At the DFT-PBEsol level, monoclinic InLi2Na3O4 [C2] (remark: doubtful: the cell and its end members may not have kept one structure) shows a mixing enthalpy with respect to C2/m Li5InO4 and C2/m Na5InO4 of 56.99 meV atom⁻¹. At the r2SCAN+D3(BJ)-ATM level, monoclinic InLi3Na2O4 [C2] (remark: doubtful: it includes the strain energy of another functional's geometry) shows a mixing enthalpy with respect to C2/m Li5InO4 and C2/m Na5InO4 of 30.08 meV atom⁻¹.